Calculations on CoNi2Sn (F-43m, cubic) with PBEsol yield an energy of formation of -0.02 eV/atom.
With LDA, we obtain for MgS3Te3Zn5 (P3m1, trigonal) (+0.75% strain applied along the [11-20] axis) a hole mass (harmonic mean over directions) of 0.230 m_e.
Calculations on Ag6CsRbTe4 (C2/m, monoclinic) (+0.8% strain applied along the [001] axis) with LDA yield a calculated band gap of 1.87 eV.
Calculations on ScPtAuCu (Pmmm) with PBEsol yield a density of 13.36 g/cm³, a mean distance to the nearest neighbour of 2.763 Å, a lattice constant a of 3.895 Å, a lattice constant b of 3.920 Å, a lattice constant c of 4.074 Å and a mean distance from the Au site to its 12 nearest neighbours of 2.803 Å.
Calculations on Co2NiTi (P4/mmm, tetragonal) (P = 7.5 GPa) with AM05 yield a net moment of 0.37 μB/atom.
Calculations on GaNiO3 (P63/mmc, hexagonal) (in the unit cell of MnGaO3) with HSE06 yield a net moment of 0.20 μB/atom.
With r2SCAN, we obtain for carbon (Cmcm, orthorhombic) an energy relative to the C2/m structure of 82.97 meV/atom.
With SOGGA, we obtain for Ta4FeP (P4/mcc) (-1.2% biaxial strain in the (001) plane) a reflectance at 589 nm of 55.46 %, a refractive index at 589 nm of 4.421, an extinction coefficient at 589 nm of 3.211, a refractive index at 193 nm of 2.044 and an extinction coefficient at 193 nm of 2.523.